First-principles data

bare (100)-oriented copper surface, ordered monolayer of the thiol C11H24OS (R-SH → RS* + ½ H2, R = 11-hydroxyundecyl), 4.51 molecules per nm², 2 per cell by rev-vdW-DF2 (remark: this kind of calculation missed its lab check; without the metal adatoms that real thiolates bind; such tilts were far too large) -> mean chain tilt from the substrate normal 35.5 °
Al2O3(0001) (α phase, clean surface), ordered monolayer of the thiol C12H23F3S (R-SH → RS* + H*, R = 12,12,12-trifluorododecyl, H* on a surface anion), 3.83 molecules per nm², 3 per cell by rev-vdW-DF2 (remark: this kind of calculation missed its lab check; such tilts were far too large; includes a rearrangement of the surface; a surface atom has sunk, which raises the work function, and another form may be as low) -> mean chain tilt from the substrate normal 47.7 °
bare (101)-oriented anatase TiO2 substrate, ordered monolayer of the carboxylic acid C5H10O2 (R-COOH → RCOO* + H*, R = butyl, H* on a surface anion), 3.45 molecules per nm², 2 per cell by rev-vdW-DF2 (remark: this kind of calculation missed its lab check; such tilts were far too large) -> mean chain tilt from the substrate normal 68.5 °
pristine TiN(100), ordered monolayer of the carboxylic acid C7H6O2 (R-COOH → RCOO* + ½ H2, R = phenyl), 4.48 molecules per nm², 2 per cell by rev-vdW-DF2 (remark: this kind of calculation missed its lab check; such tilts were far too large) -> mean chain tilt from the substrate normal 5.5 °
bare monoclinic HfO2(-111) substrate, ordered monolayer of the carboxylic acid C11H5F17O2 (R-COOH → RCOO* + H*, R = 1H,1H,2H,2H-perfluorodecyl, H* on a surface anion), 3.44 molecules per nm², 3 per cell by rev-vdW-DF2 (remark: this kind of calculation missed its lab check; such tilts were far too large) -> mean chain tilt from the substrate normal 35 °
H-terminated Si(111) (one H per surface Si atom), ordered monolayer of the alkene C14H25F3 (Si-H* + R-CH=CH2 → Si-CH2CH2R*, R = 12,12,12-trifluorododecyl), 3.13 molecules per nm², 2 per cell by rev-vdW-DF2 (remark: this kind of calculation missed its lab check; such tilts were far too large) -> mean chain tilt from the substrate normal 56.5 °
pristine Cu2O(111), ordered monolayer of the carboxylic acid C13H23F3O2 (R-COOH → RCOO* + H*, R = 12,12,12-trifluorododecyl, H* on a surface anion), 2.15 molecules per nm², 2 per cell by rev-vdW-DF2 (remark: this kind of calculation missed its lab check; such tilts were far too large; a non-stoichiometric surface may be more stable; protons moved, so the layer isn't quite the equation's product; includes a rearrangement of the surface) -> mean chain tilt from the substrate normal 67.5 °
bare (0001)-oriented ruthenium surface, ordered monolayer of the alkyne C14H26 (R-C≡CH → RCC* + ½ H2, R = dodecyl), 4.54 molecules per nm², 2 per cell by rev-vdW-DF2 (remark: this kind of calculation missed its lab check; such tilts were far too large) -> mean chain tilt from the substrate normal 35.5 °